Computed values

With DFT-PBEsol, we obtain for K2RbPS4 (I-42m) (remark: doubtful: the cell is unstable against strain in DFT) an elastic constant C11 of 41.83 GPa, an elastic constant C12 of 9.34 GPa, an elastic constant C13 of 10.76 GPa, an elastic constant C33 of 26.02 GPa and an elastic constant C44 of 2.77 GPa. Calculations on AgZr2Au3 (P4/mmm) with PET-OMAD-S (machine-learned potential) (remark: doubtful: the cell is unstable against strain in DFT) yield an elastic constant C11 of 120.8 GPa, an elastic constant C12 of 132.4 GPa, an elastic constant C13 of 136.0 GPa, an elastic constant C33 of 136.1 GPa and an elastic constant C44 of 56.06 GPa. With PET-OMat-S+D3(BJ) (machine-learned potential), we obtain for BeCd6SeTe6 (R3m) (remark: doubtful: the cell is unstable against strain in DFT) an elastic constant C11 of 12.00 GPa, an elastic constant C12 of 77.72 GPa, an elastic constant C13 of 31.10 GPa, an elastic constant C33 of 77.91 GPa and an elastic constant C44 of 10.41 GPa. With DFT-PBEsol, we obtain for SrSnN2 (I-42d) (remark: doubtful: the cell is unstable against strain in DFT) an elastic constant C11 of 225.9 GPa, an elastic constant C12 of 65.78 GPa, an elastic constant C13 of 67.84 GPa, an elastic constant C33 of 75.04 GPa and an elastic constant C44 of 48.83 GPa. Calculations on ordered ZrTa0.5Nb0.5Ge (P-4m2) with PET-MAD-S 1.6 (machine-learned potential) yield an elastic constant C11 of 148.8 GPa, an elastic constant C12 of 174.8 GPa, an elastic constant C13 of 64.35 GPa, an elastic constant C33 of 288.5 GPa and an elastic constant C44 of 66.90 GPa. With DFT-PBEsol, we obtain for Sc3Zn (I4/mmm) (remark: doubtful: the cell is unstable against strain in DFT) an elastic constant C11 of 51.72 GPa, an elastic constant C12 of 82.65 GPa, an elastic constant C13 of 50.89 GPa, an elastic constant C33 of 76.84 GPa and an elastic constant C44 of 36.40 GPa. With PET-OMAD-S (machine-learned potential), we obtain for Ta2NbSn2 (P4/mbm) (remark: doubtful: the cell is unstable against strain in DFT) an elastic constant C11 of -84.47 GPa, an elastic constant C12 of 435.0 GPa, an elastic constant C13 of 120.4 GPa, an elastic constant C33 of 198.7 GPa and an elastic constant C44 of 90.90 GPa. With SevenNet-0 (machine-learned potential), we obtain for Ba2BO3Br (P321) an elastic constant C11 of 28.65 GPa, an elastic constant C12 of 46.20 GPa, an elastic constant C13 of 11.24 GPa, an elastic constant C33 of 24.88 GPa, an elastic constant C44 of 5.10 GPa and a highest zone-center phonon frequency of the computed cell of 1171 1/cm.